Q: What does GGA-PBE give for monoclinic La2YLuO6 (Pm, No. 6) (-1.2% uniaxial strain along [010])?
A: The cell volume per atom is 15.0 Å³ per atom.

Q: What does HSE give for In2PAs (P3m1)?
A: The theoretical E_g^dir is 0.673 eV.